Ti3Zn2In (space group P4/mmm)
functional: vdW-DF3-opt2
density of states within about 0.2 eV of the Fermi energy: 1.062 states/eV per atom

TiIrNiZn (space group I-4m2)
functional: LDA
density of states within about 0.2 eV of the Fermi energy: 0.378 states/eV per atom
Fermi-surface average of v_F: 5.093 10⁵ m/s

TaWRu3 (space group Cmcm)
functional: MS-PBEl
density of states within about 0.2 eV of the Fermi energy: 0.668 states/eV per atom

Y2GaAl (space group Fm-3m)
functional: LDA
density of states within about 0.2 eV of the Fermi energy: 0.372 states/eV per atom
Fermi-surface average of v_F: 4.439 10⁵ m/s